First-principles data

hybrid DFT (HSE06) gives In2AlP2As (Cm) an a of 13.64 Å, a unit-cell edge length b of 4.108 Å and a c of 5.819 Å.